Computed values

Task: estimate the r2SCAN result for Y$_{2}$RhIrAl (No. 44).
Answer: interband ε2 (0.5 eV) 64, interband ε2 (0.75 eV) 47, interband ε2 (1 eV) 28, interband ε2 (1.25 eV) 20, interband ε2 (1.5 eV) 17 and interband ε2 (2 eV) 13

Task: estimate the r2SCAN result for ScTi$_{2}$Zn$_{6}$ (No. 191).
Answer: states at the Fermi level 0.53 per eV per atom